* gas-phase ligand-exchange reaction RhCl3 + GeH4 → RhHCl2 + GeH3Cl: r2SCAN-D4//ωB97X-D3(BJ) (remark: not checked against measurements; a ground state's spin is unsure; a lower saddle may exist) H(TS) − ΣH(isolated starting reactants) at 298 K for step 2 of 2 on the singlet path -86.9 kJ mol⁻¹
* HCOOH* → COOH* + H* step on the (211) facet of Ir precovered with 1.6 hfac per nm², 1.82 nm² cell, hfac: hexafluoroacetylacetonate: harmonic transition-state theory on RPBE//rev-vdW-DF2 (remark: the barrier may be too high, as the path starts above the reactants' lowest state; the path may rise further; any barrier to entering the layer is left out; only an estimate, as no saddle converged) log10 of the reactive sticking coefficient at 300 °C, neglecting site blocking by the layer -4.8